Calculated properties

MgCdSSe (#160) by PET-MAD-S 1.6 (machine-learned potential) => formation energy -1.18 eV atom⁻¹